Calculated properties

Compound & Symmetry & System & Theory & Remark & Surface formation energy [J/m^2] \\
\hline
ZrPbO$_4$(110) surface & I4$_1$/a & 3.7 Å thick & DFT-r2SCAN & - & 1.00 \\
ZrNb3C3 & R3m & (11-20) surface, 4.7 Å film & DFT-HSE06 & doubtful: it includes the strain energy of another functional's geometry & 3.00 \\